First-principles data

tetragonal Ge2Ni2PdW (space group P4mm), +1.12% [110]/[001] shear strain
functional: HSE06
calculated band-gap energy: 0.00 eV